* α-SrSiO3 [C2/c]: DFT (r2SCAN) E_coh 6.27 eV per atom
* Tl6SI4 [#128], cell and ions relaxed in r2SCAN+rVV10: an optimally tuned hybrid with spin-orbit coupling calculated smallest direct gap 2.19 eV [expt.: band gap = 2.04 eV (direct)]
* Zr3Al [Pm-3m]: r2SCANh spin magnetic moment μS on the zirconium atom 0.00 Bohr magnetons
* Ag2Nb(S2)(P2S6) [#62]: B3LYP E_f -0.5 eV per atom